crystal & symmetry & case & theory & remark & result & measured \\
\hline
zinc-blende cadmium(II) telluride & - & - & PBE+D3(BJ) & doubtful: it includes the strain energy of another functional's geometry & ΔEf -0.3 eV per atom & formation enthalpy = -92.47 kJ/mol \\
rhombohedral Rb2LiInCl6 & R-3m & - & r2SCAN & - & density 3.150 g cm⁻³; ⟨dNN⟩ 2.729 Å; length of lattice vector a 7.168 Å; c-axis length 35.92 Å; mean separation ⟨d⟩ between rubidium and its 12 closest neighbors 3.619 Å & - \\
orthorhombic molybdenum diphosphide(010) surface & Cmc2_1 & 22.5 Å thick film & PBE & - & surface energy 1.3 J m⁻² & - \\
zinc-blende magnesium selenide(110) surface & F-43m & 6.3 Å thick film & PBEsol & - & electron affinity (EA) 3.4 eV & - \\
SC16 gallium monoarsenide(001) surface & - & 10.6 Å thick film & PBE & - & electron affinity (EA) 4.2 eV & GaAs (F-43m): electron affinity = 4.07 eV (p-type) \\
monoclinic CdMgZnO3 & Cm & - & MACE-MPA-0 (machine-learned potential) & - & compression modulus 104 GPa & - \\
trigonal Y3C2I(11-20) surface & P-3m1 & 7.5 Å thick film & PBE & - & surface energy 1.1 J m⁻² & - \\
tetragonal aluminium orthophosphate & I-4 & point defect Si_Al, substituted fraction x = 1/5 & PBEsol & - & calculated largest energy gap near the Fermi level 5.543 eV; calculated occupied-unoccupied gap 0.000 eV & undoped AlPO4 (phase not stated): optical gap = 8.1 eV \\
rhombohedral ordered Cd0.5Hg0.5Te & R3m & point defect Te_Hg⁰, 28-atom supercell, referenced to the pure elements & PET-OMat-S (machine-learned potential) & - & defect formation enthalpy ΔHf 1.3 eV & - \\
Si & Ia-3 & (110) surface, 9.4 Å film, hydrogen-capped & PBE & - & surface energy γ relative to the bulk crystal and gas-phase H2 0.106 J m⁻² & - \\
anatase titanium(IV) oxide(110) surface & I4_1/amd & 4.0 Å thick film & PBE+U & - & ionization energy 6.0 eV & TiO2 (anatase, I41/amd): ionisation energy = 7.3 eV (valence band maximum relative to vacuum) \\
monoclinic ordered WS1.2Se0.8 & Cm & point defect Se_S⁰ (site 4 of 6), 30-atom simulation cell & PBE+D3(BJ) & - & calculated largest energy gap near the Fermi level 0.875 eV; calculated occupied-unoccupied gap 0.875 eV & - \\
indium monoantimonide-I & - & point defect In_Sb⁰, in the antimony-rich limit, using a cell of 32 atoms & PET-OMat-S (machine-learned potential) & - & defect formation enthalpy ΔHf 1.5 eV & - \\
tetragonal Ba2ZrS4(100) surface & I4/mmm & 9.9 Å thick film & PET-MAD-S 1.6 (machine-learned potential) & - & surface energy 0.5 J m⁻² & - \\
InAl2Sb3 & P3m1 & - & r2SCAN & - & ΔEf -0.2 eV per atom & - \\
hexagonal magnesium telluride(10-10) surface & P6_3mc & 3.9 Å thick film & LAK & - & ionization energy 6.0 eV & - \\
orthorhombic IrMoO5(010) surface & Amm2 & 7.9 Å thick film & revPBE & - & electronic DOS in a window of about ±0.2 eV centered on the Fermi energy 0.333 states/eV per atom & - \\
Sb2Se2Te & R-3m & sheet, 1 layer & PBE+D3(BJ) & - & ΔEf -0.1 eV per atom & - \\
trigonal ordered Mg0.5Zn0.5O & P3m1 & point defect P_O (next to 3 Mg and 1 Zn), substituted fraction x = 1/18 & WC & doubtful: it includes the strain energy of another functional's geometry & substitutional energy 7.3 eV & - \\
tetragonal silicon(IV) oxide & I-4m2 & point defect V_O⁰ (site 1 of 3), in the oxygen-rich limit, using a cell of 30 atoms & RPBE & doubtful: it includes the strain energy of another functional's geometry & defect formation enthalpy ΔHf 4.8 eV & - \\
rhombohedral zinc silicon nitride(11-20) surface & R3m & 9.2 Å thick film & HSE03 & - & ionization energy 6.0 eV & - \\
L12 Pt3Zn(111) surface & - & 4.5 Å thick film & PBE & doubtful: it includes the strain energy of another functional's geometry & surface energy 1.4 J m⁻² & - \\
trigonal ordered Cd0.5Zn0.5S0.5Se0.5 & P3m1 & point defect V_Cd⁰ (next to 3 S and 1 Se), 32-atom supercell, referenced to the pure elements & SevenNet-l3i5 (machine-learned potential) & - & defect formation enthalpy ΔHf 3.0 eV & - \\
wurtzite aluminium nitride(10-10) surface & - & 8.1 Å thick film & r2SCAN & doubtful: it includes the strain energy of another functional's geometry & surface energy 2.4 J m⁻² & - \\